crystal	system	theory	remark	electron-impact ionization rate coefficient (Maxwellian electrons, kT = 2 eV) [m³/s]	electron-impact ionization rate coefficient (Maxwellian electrons, kT = 3 eV) [m³/s]	electron-impact ionization rate coefficient (Maxwellian electrons, kT = 5 eV) [m³/s]	electron-impact ionization rate coefficient (Maxwellian electrons, kT = 10 eV) [m³/s]
gaseous CH2SiMe3	name: trimethylsilylmethyl radical	binary-encounter-Bethe (BEB) theory on Hartree-Fock orbitals with an ωB97M-V threshold	not checked against measurements	3e-16	2.5e-15	1.8e-14	9.8e-14
gaseous GeH2(OH)2	name: dihydroxygermane	binary-encounter-Bethe (BEB) theory on Hartree-Fock orbitals with an ωB97M-V threshold	not checked against measurements	7.8e-17	8.4e-16	6.8e-15	4.2e-14
gaseous CO(OH)2	name: carbonic acid	binary-encounter-Bethe (BEB) theory on Hartree-Fock orbitals with an ωB97M-V threshold	not checked against measurements	3.9e-17	4.5e-16	4e-15	2.8e-14
gaseous SiMe2(NHtBu)	name: (tert-butylamido)dimethylsilicon	binary-encounter-Bethe (BEB) theory on Hartree-Fock orbitals with an ωB97M-V threshold	not checked against measurements	1.1e-15	5.7e-15	3.1e-14	1.5e-13
gaseous GeMe2(tBu)	name: (tert-butyl)dimethylgermanium	binary-encounter-Bethe (BEB) theory on Hartree-Fock orbitals with an ωB97M-V threshold	not checked against measurements	8.8e-16	5.2e-15	2.9e-14	1.4e-13
gaseous As(CF3)2	name: bis(trifluoromethyl)arsenic	binary-encounter-Bethe (BEB) theory on Hartree-Fock orbitals with an ωB97M-V threshold	not checked against measurements	1e-16	9.3e-16	7.2e-15	4.8e-14
gaseous GePhCl3	name: trichloro(phenyl)germane	binary-encounter-Bethe (BEB) theory on Hartree-Fock orbitals with an ωB97M-V threshold	not checked against measurements	4.5e-16	4e-15	2.8e-14	1.5e-13
gaseous W(OMe)4	name: tetramethoxotungsten	binary-encounter-Bethe (BEB) theory on Hartree-Fock orbitals with an ωB97M-V threshold	not checked against measurements; its ionization threshold is unsure; Hartree-Fock's electronic state may differ from DFT's	1e-15	5.4e-15	2.9e-14	1.4e-13
gaseous CuCp2	name: bis(cyclopentadienyl)copper	binary-encounter-Bethe (BEB) theory on Hartree-Fock orbitals with an ωB97M-V threshold	not checked against measurements; its ionization threshold is unsure; Hartree-Fock's electronic state may differ from DFT's	1.3e-15	7.7e-15	3.9e-14	1.8e-13
gaseous Si(vinyl)3	name: trivinylsilicon	binary-encounter-Bethe (BEB) theory on Hartree-Fock orbitals with an ωB97M-V threshold	not checked against measurements	1.1e-15	6e-15	3e-14	1.4e-13
gaseous RhCp(OH2)	name: aqua(cyclopentadienyl)rhodium	binary-encounter-Bethe (BEB) theory on Hartree-Fock orbitals with an ωB97M-V threshold	not checked against measurements; Hartree-Fock's electronic state may differ from DFT's	1.9e-15	9e-15	4e-14	1.6e-13
gaseous CoMe(CO)	name: carbonyl(methyl)cobalt	binary-encounter-Bethe (BEB) theory on Hartree-Fock orbitals with an ωB97M-V threshold	not checked against measurements; Hartree-Fock's electronic state may differ from DFT's	2.3e-16	1.6e-15	1e-14	5.3e-14